Within r2SCAN, C_Si at the Σ3 (111)[1-10] STGB in fluorite-structured NiSi2 (Si-site substitution at the site of greatest compression, GB area per solute 0.88 nm²) (remark: not checked against measurements; the solute relaxes over 1 Å off that site) is found to have a segregation energy relative to a substitutional site in bulk NiSi2 (negative = favorable segregation) of 0.12 eV.